Simulation summary

HSE06 on r2SCAN geometries run on amorphous multicomponent oxide with In, Ga and Zn cations in a mole ratio of 2:2:1, Ga atom (bonded to 4 O; 3.55 Å from the defect) at interstitial H (charge -1; as a hydroxyl; nearest metals Zn at 2.6 Å, In at 2.7 Å, In at 2.8 Å, In at 3.0 Å and Ga at 3.2 Å) (remark: such values missed their lab check; a learned potential made the glass; metals trap two of the electrons, and in HSE06 such forms are almost never as stable as charge +1; includes a lasting rearrangement of the glass) finished: quadrupole coupling C_Q of ⁷¹Ga = 18.2 MHz
a collision-limit estimate on r2SCAN-D4//PBE0-D3(BJ) run on the gas-phase reaction W(CO)5(SMe2) → W(CO)4(SMe2) + CO (remark: not checked against measurements) finished: log10 of an upper bound on the high-pressure rate constant in s⁻¹ (200 °C) = -2.6, log10 of an upper bound on the high-pressure rate constant in s⁻¹ (300 °C) = 1.0, log10 of an upper bound on the high-pressure rate constant in s⁻¹ (400 °C) = 3.6
B2GP-PLYP-D3(BJ)//ωB97X-D3(BJ) run on gaseous V(O)Me⁻, quartet, anion of: methyloxovanadium (remark: the doublet is spin-contaminated, so the true gap may differ much) finished: electronic energy of the doublet relative to the quartet = 0.28 eV
r2SCAN-D4//ωB97X-D3(BJ) run on gas-phase dissociative ionization e⁻ + Ta(NEt2)2 → Ta(NEt2)⁺ (rearranged) + NEt2 + 2 e⁻ (remark: not checked against measurements; a ground state's spin is unsure) finished: thermochemical threshold energy at 0 K = 9.99 eV
r2SCAN-D4//ωB97X-D3(BJ) run on gas-phase electron-impact dissociative ionization e + AsFCl₂ → AsFCl⁺ + Cl + 2e (remark: not checked against measurements) finished: thermochemical threshold energy at 0 K = 12.21 eV
harmonic transition-state theory on rev-vdW-DF2 run on the reaction ring-C5* → CCCCC* on Ru(10-15), ring-C5: a ring of bare carbon atoms (remark: this method missed its lab check on barriers) finished: log10 of the forward rate constant in s⁻¹ (200 °C) = 11.8, log10 of the forward rate constant in s⁻¹ (300 °C) = 12.1, log10 of the forward rate constant in s⁻¹ (400 °C) = 12.3, log10 of the backward rate constant in s⁻¹ (300 °C) = -5.1
ωB97X-D3(BJ) run on gaseous ZrF2Cl⁻, singlet, anion of: chlorodifluorozirconium finished: Hirshfeld charge on the Zr atom = 0.04 e, Hirshfeld charge on each F atom = -0.34 e, Hirshfeld charge on the Cl atom = -0.36 e
r2SCAN + Landauer transport run on Σ21 (541)[-111] symmetric tilt grain boundary in CsCl-type NiAl (remark: this method missed its lab check on pure metals' clean boundaries) finished: specific resistance = 0.639 fΩ m², mean electron reflection probability = 39.9 %, Landauer conductance per area = 0.6243 ×10¹⁵ S/m²
r2SCAN+rVV10 run on AlN (wurtzite), In content 16.7% of cation sites, (0001) layer under equibiaxial strain of -2%, one Al₄₀In₈N₄₈ special quasi-random cell, domain-wall-free polarity inversion through the h-BN-like layered structure finished: volume per cation site (at the transition state) = 20.58 Å³, c/a ratio (at the transition state) = 1.582, calculated band gap (at the transition state) = 3.1 eV
HSE06 on r2SCAN geometries run on indium zinc oxide (amorphous, 1 In per 5 Zn), Zn atom (bonded to 4 O; 3.71 Å from the defect) at an O vacancy (charge 0; the missing O was bonded to 4 Zn; nearest metals Zn at 1.4 Å, Zn at 1.7 Å, Zn at 2.1 Å, Zn at 2.5 Å and Zn at 3.6 Å) (remark: such values missed their lab check; a learned potential made the glass) finished: quadrupole coupling C_Q of ⁶⁷Zn = 18.3 MHz
r2SCAN+rVV10 run on polar orthorhombic HfO₂ (space group Pca2_1) with 6.25% of the cations replaced by V and 3.12% of the anions replaced by N, zero stress, single Hf₃₀V₂O₆₂N₂ SQS, lowest-energy unconstrained switching path found, 32 f.u. reversed (remark: the saddle is unconfirmed) finished: volume per cation site (at the transition state) = 34.63 Å³, calculated band gap (at the transition state) = 2.7 eV
harmonic transition-state theory on RPBE//rev-vdW-DF2 run on surface reaction cyclo[C(CH₂CH₃)(SiH₃)CHCHCHCH]* → cyclo[C(CH₂CH₃)(SiH₂)CHCHCHCH]* + H* on a CsCl-type RuSi(110) surface terminated by both Ru and Si (remark: it probably has a faster way to split) finished: log10 of the forward rate constant in s⁻¹ (200 °C) = 10.6, log10 of the forward rate constant in s⁻¹ (300 °C) = 11.1, log10 of the forward rate constant in s⁻¹ (400 °C) = 11.4, log10 of the backward rate constant in s⁻¹ (300 °C, per site at unit coverages) = 10.4, log10 of the reaction probability per collision from the gas (300 °C) = -3.6
r2SCAN + SOC run on Y₃Ge₄ [#63], r2SCAN-relaxed structure, a < b < c finished: ballistic conductance per area (across the (111) plane) = 0.279 ×10¹⁵ S/m²
RPBE run on H₂(ads) on clean Ti(0001), not dissociated, surface concentration 0.84E14 cm-2 (remark: the same calculation in r2SCAN+rVV10 missed its lab check; the slab's magnetism is unchecked; at best metastable, as a reacted form is lower in r2SCAN+rVV10) finished: adsorption energy (negative if bound) = -0.04 eV
DFT-r2SCAN run on cubic zinc-blende ZnO with 4.17% of the cations substituted by Li and 4.17% by In, fully relaxed Zn₄₄Li₂In₂O₄₈ supercell, one special quasi-random structure (remark: not checked against measurements) finished: energy relative to the wurtzite phase = 28.1 meV per formula unit
one-shot HSE06 on r2SCAN+rVV10 orbitals and geometries run on freestanding (001)-oriented film of TiO₂ in the α-PbO₂ structure (Pbcn, 6 cation layers thick), indexing cell: 4.5 × 5.5 × 4.9 Å, adsorbates: none (remark: not checked against measurements) finished: surface energy (mean of both faces) = 1.2 J/m²